Computed values

Formula; Space group; Functional; Energy of formation [eV per atom]
monoclinic sodium palladium telluride (Na2PdTe2); C2/m, monoclinic; r²SCAN+rVV10; -0.78